[r2SCAN+rVV10 shifted to the HSE06 gap] vendidaite (Al2(SO4)(OH)3Cl·6H2O): n(0) = 1.53, clamped-ion dielectric permittivity ε(∞) = 2.34, refractive index at 589 nm = 1.54, optical anisotropy Δn in the long-wavelength limit = 0.008, birefringence at 589 nm = 0.008, Abbe value = 80
[r2SCAN+rVV10 shifted to the HSE06 gap] Ba5As2OSe (space group Cmc2_1): n(0) = 2.64, clamped-ion dielectric permittivity ε(∞) = 6.97, refractive index at 589 nm = 3.09, optical anisotropy Δn in the long-wavelength limit = 0.057, birefringence at 589 nm = 0.242, lowest photon energy with direct absorption coefficient α_dir ≥ 1 μm⁻¹ = 1.21 eV
[r2SCAN+rVV10 shifted to the HSE06 gap] K2PtSeS (space group Imm2): n(0) = 2.32, clamped-ion dielectric permittivity ε(∞) = 5.40, refractive index at 589 nm = 2.49, optical anisotropy Δn in the long-wavelength limit = 0.638, birefringence at 589 nm = 0.819, lowest photon energy with direct absorption coefficient α_dir ≥ 1 μm⁻¹ = 3.01 eV
[r2SCAN+rVV10 shifted to the HSE06 gap] K2In3GaBr6 (space group C2/m): n(0) = 2.12, clamped-ion dielectric permittivity ε(∞) = 4.50, refractive index at 589 nm = 2.28, optical anisotropy Δn in the long-wavelength limit = 0.019, birefringence at 589 nm = 0.017, lowest photon energy with direct absorption coefficient α_dir ≥ 1 μm⁻¹ = 2.65 eV
[r2SCAN shifted to the HSE06 gap] TaMnCoGa (space group F-43m): n(0) = 4.77, clamped-ion dielectric permittivity ε(∞) = 22.7, refractive index at 589 nm = 6.04, lowest photon energy with direct absorption coefficient α_dir ≥ 1 μm⁻¹ = 1.42 eV, computed absorption edge offset above Eg = 0.29 eV, lowest photon energy with direct absorption coefficient α_dir ≥ 10 μm⁻¹ = 1.72 eV
[r2SCAN+rVV10 shifted to the HSE06 gap] KCdSeF (space group P6_3mc): n(0) = 1.99, clamped-ion dielectric permittivity ε(∞) = 3.96, refractive index at 589 nm = 2.12, optical anisotropy Δn in the long-wavelength limit = 0.298, birefringence at 589 nm = 0.423, lowest photon energy with direct absorption coefficient α_dir ≥ 1 μm⁻¹ = 2.58 eV
[r2SCAN shifted to the HSE06 gap] FrOH·H2O (space group Cmc2_1): n(0) = 1.61, clamped-ion dielectric permittivity ε(∞) = 2.59, refractive index at 589 nm = 1.62, optical anisotropy Δn in the long-wavelength limit = 0.031, birefringence at 589 nm = 0.033, Abbe value = 59
[r2SCAN shifted to the HSE06 gap + SOC] BaCaBiH (space group P4/nmm): n(0) = 2.84, clamped-ion dielectric permittivity ε(∞) = 8.04, refractive index at 589 nm = 3.48, optical anisotropy Δn in the long-wavelength limit = 0.149, birefringence at 589 nm = 0.307, lowest photon energy with direct absorption coefficient α_dir ≥ 1 μm⁻¹ = 1.37 eV
[r2SCAN+rVV10 shifted to the HSE06 gap] PtH2Cl6 (space group C2/c): n(0) = 2.02, clamped-ion dielectric permittivity ε(∞) = 4.09, refractive index at 589 nm = 2.15, optical anisotropy Δn in the long-wavelength limit = 0.166, birefringence at 589 nm = 0.230, Abbe value = 8.1
[r2SCAN+rVV10 shifted to the HSE06 gap] Na2LiPSe4 (space group I-4): n(0) = 2.23, clamped-ion dielectric permittivity ε(∞) = 4.96, refractive index at 589 nm = 2.35, optical anisotropy Δn in the long-wavelength limit = 0.071, birefringence at 589 nm = 0.089, lowest photon energy with direct absorption coefficient α_dir ≥ 1 μm⁻¹ = 2.87 eV
[r2SCAN+rVV10 shifted to the HSE06 gap] Sb2PoSe2 (space group R3m): n(0) = 5.71, clamped-ion dielectric permittivity ε(∞) = 32.6, refractive index at 589 nm = 5.81, optical anisotropy Δn in the long-wavelength limit = 0.564, birefringence at 589 nm = 2.235, lowest photon energy with direct absorption coefficient α_dir ≥ 1 μm⁻¹ = 0.66 eV
[r2SCAN shifted to the HSE06 gap] β-GaAlO3: n(0) = 1.77, clamped-ion dielectric permittivity ε(∞) = 3.13, refractive index at 589 nm = 1.79, optical anisotropy Δn in the long-wavelength limit = 0.024, birefringence at 589 nm = 0.027, Abbe value = 58
[r2SCAN+rVV10 shifted to the HSE06 gap] Cs2Ge2Se5 (space group C2/c): n(0) = 2.21, clamped-ion dielectric permittivity ε(∞) = 4.88, refractive index at 589 nm = 2.36, optical anisotropy Δn in the long-wavelength limit = 0.032, birefringence at 589 nm = 0.046, lowest photon energy with direct absorption coefficient α_dir ≥ 1 μm⁻¹ = 2.89 eV
[r2SCAN shifted to the HSE06 gap] BaAg4S3 (space group Cmcm): n(0) = 2.77, clamped-ion dielectric permittivity ε(∞) = 7.67, refractive index at 589 nm = 2.95, optical anisotropy Δn in the long-wavelength limit = 0.139, birefringence at 589 nm = 0.273, lowest photon energy with direct absorption coefficient α_dir ≥ 1 μm⁻¹ = 1.15 eV
[r2SCAN shifted to the HSE06 gap] CaGa2As2 (space group P2/m): n(0) = 3.39, clamped-ion dielectric permittivity ε(∞) = 11.5, refractive index at 589 nm = 4.11, optical anisotropy Δn in the long-wavelength limit = 0.047, birefringence at 589 nm = 0.096, lowest photon energy with direct absorption coefficient α_dir ≥ 1 μm⁻¹ = 1.41 eV
[r2SCAN shifted to the HSE06 gap] Ra2ZnIrO6 (space group Fm-3m): n(0) = 2.55, clamped-ion dielectric permittivity ε(∞) = 6.52, refractive index at 589 nm = 3.34, lowest photon energy with direct absorption coefficient α_dir ≥ 1 μm⁻¹ = 2.00 eV, computed absorption edge offset above Eg = 0.16 eV, lowest photon energy with direct absorption coefficient α_dir ≥ 10 μm⁻¹ = 2.24 eV
[r2SCAN+rVV10 shifted to the HSE06 gap] Ce(NH3)3Cl3 (space group P-1): n(0) = 1.55, clamped-ion dielectric permittivity ε(∞) = 2.40, refractive index at 589 nm = 1.56, optical anisotropy Δn in the long-wavelength limit = 0.012, birefringence at 589 nm = 0.013, Abbe value = 74
[r2SCAN+rVV10 shifted to the HSE06 gap] Rb2HgAuI6 (space group C2/m): n(0) = 2.88, clamped-ion dielectric permittivity ε(∞) = 8.32, refractive index at 589 nm = 2.68, optical anisotropy Δn in the long-wavelength limit = 1.404, birefringence at 589 nm = 0.711, lowest photon energy with direct absorption coefficient α_dir ≥ 1 μm⁻¹ = 0.79 eV
[r2SCAN+U shifted to the HSE06 gap] VSb2O5 (space group Pnma): n(0) = 2.09, clamped-ion dielectric permittivity ε(∞) = 4.35, refractive index at 589 nm = 2.15, optical anisotropy Δn in the long-wavelength limit = 0.030, birefringence at 589 nm = 0.028, Abbe value = 24
[r2SCAN shifted to the HSE06 gap] K3RhO4 (space group P-1): n(0) = 1.98, clamped-ion dielectric permittivity ε(∞) = 3.90, refractive index at 589 nm = 2.16, optical anisotropy Δn in the long-wavelength limit = 0.188, birefringence at 589 nm = 0.355, lowest photon energy with direct absorption coefficient α_dir ≥ 1 μm⁻¹ = 2.40 eV
[r2SCAN+U shifted to the HSE06 gap] manganese(II) carbonate (space group Pnma): n(0) = 1.74, clamped-ion dielectric permittivity ε(∞) = 3.02, refractive index at 589 nm = 1.76, optical anisotropy Δn in the long-wavelength limit = 0.144, birefringence at 589 nm = 0.154, Abbe value = 46 [experiment: MnCO3 (calcite type, R-3c): refractive index = 1.738 (geometric mean of ordinary (twice) and extraordinary indices); MnCO3 (rhodochrosite, R-3c): size of the birefringence = 0.22 (at 589 nm)]
[r2SCAN+rVV10 shifted to the HSE06 gap] K2P (space group R-3m): n(0) = 2.48, clamped-ion dielectric permittivity ε(∞) = 6.15, refractive index at 589 nm = 2.71, optical anisotropy Δn in the long-wavelength limit = 0.280, birefringence at 589 nm = 1.424, lowest photon energy with direct absorption coefficient α_dir ≥ 1 μm⁻¹ = 0.88 eV
[r2SCAN+rVV10 shifted to the HSE06 gap] lutetium oxide iodide (space group P4/nmm): n(0) = 2.17, clamped-ion dielectric permittivity ε(∞) = 4.71, refractive index at 589 nm = 2.23, optical anisotropy Δn in the long-wavelength limit = 0.133, birefringence at 589 nm = 0.151, Abbe value = 27
[r2SCAN+U shifted to the HSE06 gap] MgV2O4 (space group P-1): n(0) = 2.06, clamped-ion dielectric permittivity ε(∞) = 4.25, refractive index at 589 nm = 2.16, optical anisotropy Δn in the long-wavelength limit = 0.336, birefringence at 589 nm = 0.465, lowest photon energy with direct absorption coefficient α_dir ≥ 1 μm⁻¹ = 2.84 eV